Calculated properties

With r2SCAN, we obtain for the (10-11) face of Ag2Cu2In intermetallic [R-3m] (7.5 Å film) a computed bandgap energy of 0.00 eV.